First-principles data

## Ag2 S6 Se1 V3 in P-62m
SevenNet-0 (machine-learned potential) results
atomic volume: 18 Å3/atom

## Co1 Ni1 Ru6 W8 in Cmmm
SevenNet-l3i5 (machine-learned potential) results
atomic volume: 15 Å3/atom

## In4Sn4BiSb3 in P3m1
r2SCAN meta-GGA results
atomic volume: 30 Å3/atom

## TaMo8 in I4/mmm
DFT (PBEsol) results
atomic volume: 16 Å3/atom